Simulation summary

Within r2SCAN meta-GGA, a two-dimensional structure of ordered GaTe<sub>0.125</sub>Se<sub>0.375</sub>S<sub>0.5</sub> is found to have a mixing energy relative to isostructural Ga<sub>2</sub>SeS and Ga<sub>2</sub>TeS sheets of 3.253 meV atom⁻¹.